First-principles data

| formula | symmetry | theory | result |
|---|---|---|---|
| CaPt2Ga | R-3m | r²SCAN | 5d orbital population per Pt atom (occupied states) 9.1; barycentre of the filled part of the Pt 5d band referenced to the Fermi energy -3.56 eV; 4s orbital population per Ga atom (occupied states) 1.3; barycentre of the filled part of the Ga 4s band referenced to the Fermi energy -7.17 eV; 4p orbital population per Ga atom (occupied states) 2.4; barycentre of the filled part of the Ga 4p band referenced to the Fermi energy -3.90 eV |
| Pd5Pb3 | C2/c, monoclinic | r²SCAN | 4d orbital population per Pd atom (occupied states) 9.4; barycentre of the filled part of the Pd 4d band referenced to the Fermi energy -2.92 eV; 6s orbital population per Pb atom (occupied states) 1.6; barycentre of the filled part of the Pb 6s band referenced to the Fermi energy -8.99 eV; 6p orbital population per Pb atom (occupied states) 2.4; barycentre of the filled part of the Pb 6p band referenced to the Fermi energy -3.43 eV |